DFT results

compound; symmetry; case; method; EA [eV]
CuVO4(001) slab; Imma, orthorhombic; outermost layer 2 O, subsurface V, from the bulk band edges; r2SCAN+rVV10; 7.39
BiAs3S6(10-2) slab; P2_1/m, monoclinic; outermost layer Bi, subsurface S, from the bulk band edges; hybrid DFT (HSE06); 4.17
C4H5LiO2(100) slab; C2/c, monoclinic; outermost layer H, subsurface HC, from the bulk band edges; r2SCAN+rVV10; 1.61
C12H6KN4O2S(10-1) slab; P2_1/m, monoclinic; outermost layer H, subsurface H, C, a half-occupied layer of H, C, H, C, CH and N, from the bulk band edges; r2SCAN+rVV10; 3.63
Ba2CaWO6; I4/m; (101) surface, ending in half a plane of Ca over BaO, from the bulk band edges; hybrid DFT (HSE06); -0.21
PtSnTe(110) slab; P2_13, cubic; outermost layer 2 Te, subsurface Pt2SnTe, from the bulk band edges; hybrid DFT (HSE06); 5.14
Tl2Zr3OF12(01-12) slab; R-3m, rhombohedral; outermost layer Tl2F2, subsurface 2 F, Zr, F, TlF2 and F, from the bulk band edges; DFT (r2SCAN); 2.04
RuP3(100) slab; P-1, triclinic; outermost layer P, subsurface 2 P, from the bulk band edges; DFT (r2SCAN); 4.06
CsPbPSe4(010) slab; Pnma, orthorhombic; outermost layer a half-occupied layer of Se, subsurface CsPbPSe2, from the bulk band edges; hybrid DFT (HSE06); 3.25
BaYAgSe2S(130) slab; Cmcm, orthorhombic; outermost layer Ag, subsurface BaS, from the bulk band edges; r2SCAN+rVV10; 2.81
Sr3MoO6; P21/c; (010) surface, ending in O over O and SrO, from the bulk band edges; hybrid DFT (HSE06); 3.03
Ba2ZnSi2O7; C2/c; (010) surface, ending in 2 Ba over 2 O, from the bulk band edges; hybrid DFT (HSE06); -1.18
FePtSbO6; P-31c; (0001) surface, ending in half a plane of Fe over 3 O, from the bulk band edges; hybrid DFT (HSE06); 6.52
rhombohedral aluminium carbide(01-15) slab; -; outermost layer Al, subsurface Al and C, from the bulk band edges; hybrid DFT (HSE06); 1.95
Fe(TeO3)F(001) slab; P2_1/c, monoclinic; outermost layer O, subsurface Te, from the bulk band edges; hybrid DFT (HSE06); 2.80
Sr2(O2)F2(001) slab; C2/m, monoclinic; outermost layer F, subsurface Sr, from the bulk band edges; hybrid DFT (HSE06); 0.68
BaCuScSe3(130) slab; Cmcm, orthorhombic; outermost layer Cu, subsurface Ba, from the bulk band edges; DFT (r2SCAN); 3.04
BaP4Te2; Pnma; (001) surface, ending in P over P and BaTe, from the bulk band edges; hybrid DFT (HSE06); 3.55
K2Mn(SO4)2·2H2O; P-1; (010) surface, ending in H over O, from the bulk band edges; hybrid DFT (HSE06); 0.81
ilmenite-type cadmium metagermanate(0001) slab; -; outermost layer Cd, subsurface 3 O, from the bulk band edges; DFT (r2SCAN); 3.47
Na2Mn3Cl8(10-11) slab; R-3m, rhombohedral; outermost layer Na, subsurface 2 Cl, from the bulk band edges; r2SCAN+U; 2.40
La(SO4)Cl(100) slab; P2_1/c, monoclinic; outermost layer O, subsurface SO, from the bulk band edges; DFT (r2SCAN); 3.91
monoclinic silver(I) carbonate(11-1) slab; -; outermost layer Ag, subsurface 2 O, from the bulk band edges; hybrid DFT (HSE06); 4.05
CaCu2S2(0001) slab; P-3m1, trigonal; outermost layer Cu, subsurface S, from the bulk band edges; DFT (r2SCAN); 3.07